Simulation summary

We ran r2SCAN on Ti5Mo (space group P-1) and found that its states at the Fermi level per eV per atom of its element (Ti 3d) is 1.03 and its states at the Fermi level per eV per atom of its element (Mo 4d) is 0.51. We ran r2SCAN on ordered Y2Mg0.5Zn0.5 (space group P4/mmm) and found that its states at the Fermi level per eV per atom of its element (Y 4d) is 0.95 and its states at the Fermi level per eV per atom of its element (Zn 3d) is 0.012. We ran r2SCAN on YPd4P2 (space group Cmmm) and found that its states at the Fermi level per eV per atom of its element (Y 4d) is 0.43, its states at the Fermi level per eV per atom of its element (Pd 4d) is 0.26 and its states at the Fermi level per eV per atom of its element (P 3p) is 0.25. When FeNi2Ir (space group Pmmn) is calculated with r2SCAN, the states at the Fermi level per eV per atom of its element (Fe 3d) is 0.16, the states at the Fermi level per eV per atom of its element (Ni 3d) is 0.31 and the states at the Fermi level per eV per atom of its element (Ir 5d) is 0.41.